{"compound": "YTiPtPd", "space_group": "F-43m", "method": "MACE-MPA-0 (machine-learned potential)", "remark": "doubtful: the cell is unstable against strain in DFT", "C11 [GPa]": 146.6, "C12 [GPa]": 107.7, "C44 [GPa]": -75.88}